Simulation summary

Compound & System & Functional & Remark & Result \\
\hline
conversion of the ring species cyclo[C(CH$_{2}$CH$_{3}$)CH$_{2}$CH$_{2}$CH$_{2}$CHCH]* to cyclo[C(CH$_{2}$CH$_{3}$)CH$_{2}$CH$_{2}$CHCHCH]* with release of H* onto Mo(111) & - & rev-vdW-DF2 & not checked against measurements & surface reaction energy ΔE, each adsorbate in its own cell -0.48 eV \\
reaction Hacac* → acac* + H* on Al/Co-terminated CoAl(110) & Hacac: acetylacetone (enol), acac: acetylacetonate & r2SCAN+rVV10//rev-vdW-DF2 & not checked against measurements; the slab's lower magnetic state isn't used & surface reaction energy ΔE, each adsorbate in its own cell -1.15 eV \\
amorphous HfO$_{2}$ surface bearing 6.7 OH groups per nm² & reaction EtSH → SEt* + H* (by S-H scission; EtSH = ethanethiol), slab cell with a surface area of 1.19 nm² & rev-vdW-DF2//r2SCAN+rVV10 & not checked against measurements; one patch of a glass that a learned potential made; other bonds change too & reaction energy with the products still adsorbed and the surface annealed, referenced to the separated reactants -0.67 eV \\
the reaction Al(CH3)2* + TaI5* → Al(CH3)2I* + TaI4* on Al-terminated Al3Ta(110) & - & rev-vdW-DF2 & this method puts whole depositions too far uphill & surface reaction energy ΔE, each adsorbate in its own cell -1.61 eV \\
fragmentation of surface-bound Al(CH$_{3}$CH(CH$_{2}$)CH$_{3}$)F into AlF and CH$_{3}$CH(CH$_{2}$)CH$_{3}$ adsorbates on the aluminum-terminated (110) facet of Al$_{3}$Ti & - & rev-vdW-DF2 & this method puts whole depositions too far uphill & surface reaction energy ΔE, each adsorbate in its own cell 0.62 eV \\
pristine TiN(100) & reaction Mo(cht)(CO)3 → C10H7MoO3* + H* (by C-H scission, on the surface's metal atoms; Mo(cht)(CO)3 = tricarbonyl(cycloheptatriene)molybdenum), slab cell with a surface area of 1.16 nm² & r2SCAN+rVV10 & not checked against measurements & reaction energy from the separated reactants to the adsorbed products -1.13 eV \\
amorphous Ta$_{2}$O$_{5}$ surface bearing 4.7 OH groups per nm² & reaction O-H* + HfCl4 → O-HfCl3* + HCl at a full inhibitor layer of (dimethylamino)trimethylsilane (bound by SiMe3(NMe2) + H* → SiC3H9* + C2H7N; 3.9 per nm²), slab cell with a surface area of 1.27 nm² & optB88-vdW//r2SCAN+rVV10 & not checked against measurements; one patch of a glass that a learned potential made; the slab has a lower form & energy of the separated products relative to the separated reactants 1.51 eV \\
amorphous Si$_{3}$N$_{4}$ with 4.3×10¹⁴ cm⁻² NH$_{2}$ and 4.3×10¹⁴ cm⁻² NH & reaction [C6H4S]H* + RuO4 → [C6H4S]ORuO2(OH)* at a full inhibitor layer of benzenethiol (bound by PhSH + NH2* → C6H5S* + NH3; 3.4 per nm²), less one molecule per cell,, slab cell with a surface area of 1.16 nm² & optB88-vdW//r2SCAN+rVV10 & not checked against measurements; its edge-sharing tetrahedra may be unusually reactive; one patch of a glass that a learned potential made; the slab has a lower form & reaction energy from the separated reactants to the adsorbed products -1.32 eV \\
loss of a C atom from CH$_{2}$C* to the Al/Ni-terminated NiAl(110) surface, leaving CH$_{2}$* + C* & - & RPBE//rev-vdW-DF2 & not checked against measurements & surface reaction energy ΔE, each adsorbate in its own cell 1.04 eV \\
C$_{2}$H$_{5}$* dissociation to C$_{2}$H$_{4}$* and H* on the Co/Si-terminated CoSi(100) surface with 15.4 preadsorbed Si atoms per nm² & lateral cell area: 1.17 nm² & r2SCAN+rVV10//rev-vdW-DF2 & not checked against measurements; the surface itself rearranges; the layer rearranges into a higher form than its reference, and a lower one may exist; the slab's lower magnetic state isn't used & surface reaction energy ΔE, each adsorbate in its own cell -0.23 eV \\
surface reaction COOH_ads → CO_ads + OH_ads over Ir(111) & - & rev-vdW-DF2 & not checked against measurements & surface reaction energy ΔE, each adsorbate in its own cell -0.25 eV \\
reaction AlH2(iPr-amd)* → AlH(iPr-amd)* + H* on Cu(111) & iPr-amd: N,N'-diisopropylacetamidinate & rev-vdW-DF2 & this method puts whole depositions too far uphill & surface reaction energy ΔE, each adsorbate in its own cell -0.32 eV \\
the reaction CH2CH* → CH2C* + H* on W(110) & - & optB88-vdW//rev-vdW-DF2 & not checked against measurements & surface reaction energy ΔE, each adsorbate in its own cell -0.19 eV \\
the reaction NO* → N* + O* on Ru(10-11) & - & optB88-vdW//rev-vdW-DF2 & not checked against measurements & surface reaction energy ΔE, each adsorbate in its own cell -2.18 eV \\
amorphous Al$_{2}$O$_{3}$ surface bearing 7.2 OH groups per nm² & reaction O-H* + RuCp2 → O-Ru(C5H5)* + CpH (RuCp2 = bis(cyclopentadienyl)ruthenium), slab cell with a surface area of 1.11 nm² & ωB97M-V//r2SCAN+rVV10 & not checked against measurements; one patch of a glass that a learned potential made; the slab has a lower form & reaction energy from the separated reactants to the adsorbed products 0.81 eV; energy of the separated products relative to the separated reactants 1.49 eV; desorption energy of the gaseous by-product 0.68 eV \\
bare Pt(111) & reaction Ru(dmbd)(CO)3 → Ru(dmbd)(CO)2* + CO* (Ru(dmbd)(CO)3 = tricarbonyl(2,3-dimethylbutadiene)ruthenium), 1.07 nm² cell & rev-vdW-DF2//r2SCAN+rVV10 & not checked against measurements; its electronic state is in doubt & reaction energy with the products still adsorbed and the surface annealed, referenced to the separated reactants -3.55 eV \\